Calculated properties

pristine molybdenum (110) substrate, surface Mo atom (bonded to 10 Mo, and to 2 C and W of the adsorbate; 0.1 Å above the adsorbate-free surface's top heavy atom) beside intact adsorbed W(CO)6, adsorbed at an areal density of 0.89/nm² by r2SCAN on r2SCAN+rVV10 geometries (remark: partly dissociated, with a bond stretched by over 18%) => Bader effective charge of molybdenum in the ground state 0.47 e, Bader atomic charge q(Mo) in the core-hole final state, hole charge counted -0.01 e